Simulation summary

We ran PBE on PbCdSeTe (R3m) (at 6 GPa) and found that its softest optical mode frequency at q = 0 (negative if unstable) is 73.20 cm-1.
We ran SevenNet-l3i5+D3(BJ) (machine-learned potential) on MgTiO3 (P4mm) and found that its softest optical mode frequency at q = 0 (negative if unstable) is 112.2 cm-1.
When Sb2Se2Te (R3m) (+2% biaxial strain in the (0001) plane, other dimensions held) is calculated with PBE+D3(BJ), the softest optical mode frequency at q = 0 (negative if unstable) is 47.64 cm-1.
When SnTiO2Se (Pmm2) is calculated with SevenNet-0 (machine-learned potential), the softest optical mode frequency at q = 0 (negative if unstable) is -121.1 cm-1.
We ran SevenNet-l3i5+D3(BJ) (machine-learned potential) on Ti2PtNiGe2 (P-4m2) and found that its softest optical mode frequency at q = 0 (negative if unstable) is 122.8 cm-1.
We ran PET-MAD-S 1.6 (machine-learned potential) on WO3 (P4/nmm) (+1.6% biaxial strain in the (001) plane, other dimensions held) and found that its softest optical mode frequency at q = 0 (negative if unstable) is -202.4 cm-1.
When Ag2Ge2O3 (R-3m) (at 6 GPa) is calculated with PBEsol, the softest optical mode frequency at q = 0 (negative if unstable) is -131.1 cm-1.
When ordered HgSe0.8Te0.2 (I-4m2) is calculated with Stillinger-Weber (force field), the softest optical mode frequency at q = 0 (negative if unstable) is 33.05 cm-1.